First-principles data

Formula  Space group  System  Theory  Remark  Result  experimental value
W₃Se₂Te₄  P3m1  Ta-for-W substitution (site 2 of 3), 1 out of 12  DFT-LDA  doubtful  total spin moment per cell 0.009 Bohr magnetons; maximum atom-resolved spin moment 0.002 Bohr magnetons  -
bismuth gallium oxide (BiGaO₃)  Pnma  neutral antisite Ga on the Bi sublattice, periodic cell with 40 atoms  optPBE-vdW  -  calculated largest energy gap near the Fermi level 2.681 eV; calculated energy gap between occupied and unoccupied states 2.681 eV  -
Y-Pt-Ni compound YPtNi  P31m  Co-for-Ni substitution (next to 6 Pt and 3 Y), 1 out of 9  DFT (PBEsol)  -  D(E) averaged from about 0.4 eV below to about 0.4 eV above E_F 0.800 states/eV per atom; spin polarization near the Fermi level -5.60 %; total spin moment per cell 0.265 Bohr magnetons; maximum atom-resolved spin moment 0.365 Bohr magnetons  -
Pt-Zn-Ga compound Pt₄Zn₃Ga  C2/m  Tl-for-Ga substitution, 1 out of 4  HSE03  -  D(E) averaged from about 0.4 eV below to about 0.4 eV above E_F 0.188 states/eV per atom  -
Y₂Pt₄Ge₃Si  P4̄m2  neutral vacant Ge site (4-fold site), periodic cell with 30 atoms  DFT (PBEsol)  -  D(E) averaged from about 0.4 eV below to about 0.4 eV above E_F 0.512 states/eV per atom  -
MoO₂Cl₂  Pmc2₁  -  HSE06 hybrid DFT  -  calculated minimum direct band gap 3.269 eV  -
ScZr4N5  I4/m  -  HSE06 hybrid DFT  doubtful: it includes the strain energy of another functional's geometry  heat of formation -1.92 eV/atom  -
CdGa₂GeO₆  C2/c  -  r2SCAN meta-GGA  -  calculated minimum direct band gap 2.398 eV  -
palladium silver selenide (Pd₃AgSe₆)  R3  Te-for-Se substitution (site 1 of 2), 1 out of 24  optB88-vdW  doubtful: it includes the strain energy of another functional's geometry  substitutional energy 0.03 eV  -
Fe-Ni compound FeNi₂  P6̄2m  (101̄0)-oriented surface, film 17.6 angstroms in thickness  DFT (PBEsol)  -  specific surface energy 2.45 J/m2  -
Co-Ni-Cu compound CoNi₄Cu₃  P3m1  -  DFT (PBEsol)  -  lattice parameter a 2.465 Å; cell parameter along the c axis 16.31 Å  -
Cs₂PbF₂Cl₂ (100) surface  I4/mmm  film 7.3 angstroms in thickness  DFT-LDA  -  VBM depth below vacuum 5.37 eV  -
indium aluminum arsenide (In₅Al₃As₈)  P222  neutral antisite Al on the In sublattice (site 4 of 4), periodic cell with 32 atoms  r2SCAN meta-GGA  -  calculated largest energy gap near the Fermi level 0.987 eV; calculated energy gap between occupied and unoccupied states 0.987 eV  -
MnHgC₄N₄S₄  P1  -  HSE06 hybrid DFT  -  calculated largest energy gap near the Fermi level 3.381 eV; calculated energy gap between occupied and unoccupied states 3.381 eV; maximum atom-resolved spin moment 4.476 Bohr magnetons  -
chalcopyrite CuGaS₂  I4̄2d  Ta-for-Ga substitution, 1 out of 8  ωB97X  doubtful: the moment doesn't fit the electron count, so bands are partly filled on this k-mesh  calculated largest energy gap near the Fermi level 0.560 eV; calculated energy gap between occupied and unoccupied states 0.000 eV; total spin moment per cell 1.75 Bohr magnetons; maximum atom-resolved spin moment 1.175 Bohr magnetons  undoped CuGaS2 (I-42d): band gap = 2.4 eV
MgTeMoO6  P21212  sheet, 1 layer  EV93  -  electron affinity (EA) 4.17 eV  -
magnesium titanium nitride (MgTiN₂)  R3̄m  -  HSE06 hybrid DFT  -  lattice parameter a 2.999 Å; cell parameter along the c axis 14.91 Å; ρ_calc 4.297 g/cm^3; average nearest-neighbor distance 2.101 Å; shortest interatomic distance 2.069 Å  -
SrSc4Ni5  P4/mmm  -  HSE06 hybrid DFT  -  calculated band gap 0.00 eV  -
Co-Cu compound Co₂Cu₅  C2/m  (100)-oriented surface, film 4.1 angstroms in thickness  r2SCAN meta-GGA  -  vacuum work function 4.61 eV  -
Sc3SiTe2  C2/m  (010) surface, 18.0 Å film  HSE06 hybrid DFT  -  calculated band gap 0.00 eV  -
Hf-Fe-Cu compound Hf₂FeCu  Fm3̄m  neutral antisite Cu on the Hf sublattice, pure-element reservoirs, 32-atom supercell  PET-OMat-S (machine-learned potential)  -  formation enthalpy 0.95 eV  -
Rh-Co-Pt compound RhCo₂Pt  I4̄m2  (100)-oriented surface, film 3.7 angstroms in thickness  r2SCAN meta-GGA  -  specific surface energy 2.16 J/m2  -
lanthanum iron aluminum silicide (La₃FeAl₃Si₂)  P31m  neutral vacant La site, periodic cell with 27 atoms  PBEsol+DMFT  doubtful: the cells may differ in a second way, such as a distortion that only some of them made, so their differences needn't come from the stated change  max. long-lived d moment (PM state) 2.004 Bohr magnetons; maximum short-time (τ = 0) d-shell moment 2.386 Bohr magnetons  -
ZnTe  F-43m  Hf substituting for Zn, 1 in 16  DFT (PBEsol)  doubtful: the moment doesn't fit the electron count, so bands are partly filled on this k-mesh  calculated largest energy gap near the Fermi level 1.347 eV; calculated energy gap between occupied and unoccupied states 0.000 eV  undoped ZnTe (sphalerite, F-43m): band gap = 2.25 eV (at Γ)
In₄GaAsSb₄ (100) surface  Imm2  film 9.0 angstroms in thickness  HISS  -  calculated band gap 1.27 eV  -
ytterbium zinc arsenide (YbZn₂As₂)  P3̄m1  neutral vacant As site, pure-element reservoirs, 30-atom supercell  DFT (PBEsol)  -  formation enthalpy 2.42 eV  -
Ba-Mg-Au compound Ba₂MgAu  R3m  Pb-for-Mg substitution, 1 out of 7  HISS  -  D(E) averaged from about 0.4 eV below to about 0.4 eV above E_F 0.773 states/eV per atom  -
Cs-Na-Li-Bi compound CsNa₄LiBi₂  P3m1  -  DFT (PBEsol)  -  modulus of rigidity (Hill average) 6.00 GPa; Young's modulus (Voigt–Reuss–Hill average) 15.57 GPa; C11 29.54 GPa; C12 15.09 GPa; C13 6.11 GPa; C33 14.15 GPa  -
Ca-Pt-Ga compound CaPt₄Ga₆  P6̄m2  Si-for-Ga substitution (5-fold site), 1 out of 18  r²SCAN+SOC  -  D(E) averaged from about 0.4 eV below to about 0.4 eV above E_F 0.344 states/eV per atom  -
BSe  R3m  sheet, 4L  r²SCAN+D3(BJ)  doubtful  VBM depth below vacuum 5.34 eV  -
Pt₄Ag₂Se₃S₃  P3m1  -  r2SCAN meta-GGA  -  volume 19.8 Å³ per atom  -
Sc3Ga  -  (10-10) film, about 11 Å thick, with Ti for the outermost Sc  PBEsol+DMFT  -  max. long-lived d moment (PM state) 0.788 Bohr magnetons; maximum short-time (τ = 0) d-shell moment 1.837 Bohr magnetons; mass enhancement m*/m 1.381  -